DFT results

Task: estimate the GGA-PBEsol result for TaMo2 (space group Fd-3m).
Answer: density of states within about 0.2 eV of the Fermi level 1.061 states/eV per atom

Q: What does r2SCAN+rVV10 give for WPt2Co (space group Cmcm)?
A: The density of states within about 0.2 eV of the Fermi level is 0.824 states/eV per atom, the spin polarisation near the Fermi level is -10.69 % and the largest spin moment on one atom is 1.824 μB.

Task: estimate the SOGGA result for CaAuIn3 (space group I4mm).
Answer: formation energy -0.40 eV per atom

Task: estimate the GGA-PBEsol result for Nb2Co3Ir (space group R-3m).
Answer: formation energy -0.27 eV per atom